According to WC, rhombohedral N2 Ti1 V1 (space group R-3m) (uniaxially strained by +2.4% along [11-20]) has a density of states N(E) averaged over approximately EF ± 0.2 eV of 0.558 states/eV per atom and an average Fermi velocity of 4.497 10⁵ m/s.
At the PBEsol level, cubic Cd1 Cu7 (space group Fm-3m) shows a density of states N(E) averaged over approximately EF ± 0.2 eV of 0.312 states/eV per atom.
According to LDA, monoclinic Al1 Ni1 (space group C2/m) (ε_biax = +3% in the (001) plane) has a density of states N(E) averaged over approximately EF ± 0.2 eV of 0.456 states/eV per atom.
At the LDA level, rhombohedral Al3 Co3 Cu1 (space group R3m) shows a density of states N(E) averaged over approximately EF ± 0.2 eV of 0.786 states/eV per atom, a spin polarization P close to the Fermi level of -36.92 % and a largest single-site spin moment (m_max) of 1.547 μB.
At the rev-vdW-DF2 level, tetragonal Ag2 Mg2 Sr1 (space group I4/mmm) (keeping the SrMg2Zn2 lattice) shows a density of states N(E) averaged over approximately EF ± 0.2 eV of 0.536 states/eV per atom.
At the GAM level, Ba2LaCoO6 (space group Fm-3m) (+2% biaxial strain in the (001) plane) (remark: doubtful: this method may have relaxed the cell to another structure than the given one) shows a density of states N(E) averaged over approximately EF ± 0.2 eV of 0.517 states/eV per atom, a spin polarization P close to the Fermi level of -92.06 %, a strain energy of 1.872 meV atom⁻¹ and a half-trace of the in-plane stress tensor (compression negative) of 1.600 GPa.
At the LDA level, tetragonal Cu4 Pd5 (space group I4/mmm) (+2% biaxial (100) strain at constant perpendicular cell length) shows a density of states N(E) averaged over approximately EF ± 0.2 eV of 0.805 states/eV per atom.
According to optB86b-vdW, V5Se2S2 (space group C2/m) has a density of states N(E) averaged over approximately EF ± 0.2 eV of 0.705 states/eV per atom.